Calculations on H on P's site in GaAl3P4 (P-43m) (an ordered alloy) with r2SCAN meta-GGA yield a distance from the H atom to its nearest neighbour, Al (charge 0) of 1.80 Å, a displacement of the H atom from the lattice site (charge 0) of 1.29 Å, a distance from the H atom to its nearest neighbour, Al (charge -1) of 1.70 Å, a displacement of the H atom from the lattice site (charge -1) of 1.29 Å, a distance from the H atom to its nearest neighbour, Al (charge -2) of 1.67 Å and a displacement of the H atom from the lattice site (charge -2) of 1.65 Å.